Calculations on a Cl substitutional on Al in Al3Y (P63/mmc) with RPBE (remark: not checked against measurements) yield a formation energy above that of the most favorable Cl site, at the Al-rich extreme where the formation energy of a native defect falls to zero of 0.17 eV.